Simulation summary

r²SCAN+rVV10 run on FeBrF2 (P4/nmm) finished: density = 3.76 g/cm³, energy above competing phases = 66 meV/atom, cohesive energy = 3.97 eV/atom
r²SCAN run on MgNi2Sn (Fm-3m) finished: density = 7.58 g/cm³, cohesive energy = 3.80 eV/atom, states at Fermi level = 0.48 per eV per atom
PBE run on MgBe4BN2 (R-3m) finished: density = 2.64 g/cm³, energy above competing phases = 132 meV/atom, cohesive energy = 4.71 eV/atom, states at Fermi level = 0.10 per eV per atom
r²SCAN+rVV10 run on Cl1 Eu1 H1 O1 (R3m) finished: density = 4.80 g/cm³, energy above competing phases = 10 meV/atom, cohesive energy = 4.55 eV/atom
r²SCAN run on Ni2MnS2 (P-3m1) finished: density = 5.64 g/cm³, energy above competing phases = 174 meV/atom, cohesive energy = 4.18 eV/atom, states at Fermi level = 0.55 per eV per atom
r²SCAN run on C2 N2 Ta1 Zr3 (R-3m) finished: density = 8.74 g/cm³, energy above competing phases = -3 meV/atom, cohesive energy = 7.66 eV/atom, states at Fermi level = 0.29 per eV per atom
PBE run on TaIrB2 (Pnma) finished: density = 14.75 g/cm³, energy above competing phases = 71 meV/atom, cohesive energy = 7.49 eV/atom, states at Fermi level = 0.30 per eV per atom
r²SCAN+rVV10 run on Cu1 Se2 V1 (I-42d) finished: density = 5.22 g/cm³, energy above competing phases = 178 meV/atom, cohesive energy = 4.18 eV/atom
r²SCAN run on Au1 Cs1 F6 (R-3) finished: density = 5.19 g/cm³, energy above competing phases = -155 meV/atom, cohesive energy = 2.89 eV/atom
PBE run on Be2 Nb1 Ti1 (Fm-3m) finished: density = 5.06 g/cm³, energy above competing phases = 129 meV/atom, cohesive energy = 4.96 eV/atom, states at Fermi level = 1.08 per eV per atom
PBE run on Au1 Ge4 K3 (Pmmn) finished: density = 3.98 g/cm³, energy above competing phases = -59 meV/atom, cohesive energy = 2.85 eV/atom
r²SCAN+rVV10 run on Cl2 F4 Li1 V1 (I4/mmm) finished: density = 2.52 g/cm³, energy above competing phases = 56 meV/atom, cohesive energy = 4.10 eV/atom
r²SCAN+rVV10 run on Al1 Cs1 I2 Se1 (Immm) finished: density = 4.08 g/cm³, energy above competing phases = 17 meV/atom, cohesive energy = 3.29 eV/atom
PBE run on scheelite RbIO4 finished: density = 3.69 g/cm³, energy above competing phases = 91 meV/atom, cohesive energy = 3.11 eV/atom [measured: density = 3.918 g/cm³ (tetragonal, given as specific gravity)]
PBE run on Cr3 K1 S5 (C2/m) finished: density = 3.46 g/cm³, energy above competing phases = 19 meV/atom, cohesive energy = 4.02 eV/atom
PBE run on Ba2 Hf3 O8 (Cmmm) finished: density = 8.22 g/cm³, energy above competing phases = 47 meV/atom, cohesive energy = 7.00 eV/atom